Calculated properties

formula	symmetry	system	theory	calculated smallest direct gap [eV]
Ba4AlGa3Si4H4	P3m1	-	HSE06 hybrid DFT	1.467
monoclinic GeO₈Si₃	C2/m, monoclinic	(100) biaxial strain, ε = -1.5%	HSE06@PBE	6.251
tetragonal Ba₂AlNbO₆ (barium aluminum niobate)	P4/mmm, tetragonal	-	r2SCAN meta-GGA	1.169
BaSrZr2O6	P4/mmm	+3% biaxial strain in the (001) plane, other dimensions held	HSE06@PBE	5.239
trigonal AsCa₂Cl	P3m1, trigonal	-	WC	1.736
monoclinic Cd₄S₂SeTe	Cm, monoclinic	-	DFT (PBEsol)	0.368
GaTe (gallium telluride)	-	atomically thin sheet	HSEsol	2.700
trigonal AlGa₂In₃P₆	P3m1, trigonal	(0001) biaxial strain, ε = +2.4%	HSE06@PBE	1.333